Computed values

Within r2SCAN, RbK2Ag3Sb2 [R-3m, no. 166] is found to have a theoretical Eg^dir of 1.452 eV.